DFT results

bare Ni(111) substrate, ordered monolayer of the sulfonic acid C8H18O3S (R-SO3H → RSO3* + ½ H2, R = octyl), molecular coverage 3.85 nm⁻², 1 per periodic cell; BEEF-vdW on rev-vdW-DF2 geometries (remark: not checked against measurements; uncertain by about 0.2 μB); adsorption-induced change in the spin magnetic moment of the ferromagnetic slab: 0.2 μB per molecule
bare Co(0001) substrate, ordered monolayer of the thiol C12H10S (R-SH → RS* + ½ H2, R = biphenyl-4-yl), molecular coverage 4.76 nm⁻², 2 per periodic cell; r²SCAN+rVV10 on rev-vdW-DF2 geometries (remark: not checked against measurements; uncertain by about 0.2 μB); adsorption-induced change in the spin magnetic moment of the ferromagnetic slab: -0.1 μB per molecule